Computed values

Task: estimate the a mean-field microkinetic model on optB88-vdW//rev-vdW-DF2 (worse than guessing on published processes) result for thermal ALD of Ir on Ir(111) from Ir(CH2CHCH2)3, then O2, then NH3 (doses: 10 Pa for 2 s then 100 Pa for 10 s then 100 Pa for 10 s, with 5 s purges) (remark: this model missed its lab check; the precursor already loosens a ligand as it lands; the model has no sink for the precursor's carbon, so any that stays limits growth; self-limited growth).
Answer: net Ir growth per cycle (300 °C) 1.4 atoms/nm²